compound; case; functional; remark; quadrupole coupling C_Q of ⁷¹Ga [MHz]; field-gradient asymmetry η
non-crystalline Ga2O3; "Ga atom (bonded to 4 O; 3.56 Å from the defect) at interstitial H (charge +1; as a hydroxyl; nearest metals Ga at 2.4 Å, Ga at 2.5 Å, Ga at 2.8 Å, Ga at 3.0 Å and Ga at 3.1 Å)"; r²SCAN; "such values missed their lab check; a learned potential made the glass; includes a lasting rearrangement of the glass"; 21.8; 0.46
amorphous GaZnO_x (Ga/Zn = 5/1); "Ga atom (bonded to 4 O; 3.88 Å from the defect) at an O vacancy holding one H (charge +1; as H on metal; the missing O was bonded to 2 Ga and 1 Zn; nearest metals Ga at 1.6 Å, Zn at 2.3 Å, Ga at 2.8 Å, Ga at 2.8 Å and Ga at 3.2 Å)"; r²SCAN; "such values missed their lab check; a learned potential made the glass; the sign means little, as η is near 1"; 12.0; 0.94